DFT results

At the MN15-L level, HfPdNi₂Si₄ [Pm] shows a N(E) within ~0.2 eV of EF of 0.417 states/eV per atom.